Computed values

At the HSE03 level, rock-salt TiC in Fm-3m (-1.5% uniaxial strain along [001]) shows a calculated band gap of 0.00 eV.
According to LC-ωPBE, LaNa₂CsI₆ in R3, #146 has a calculated band gap of 9.53 eV.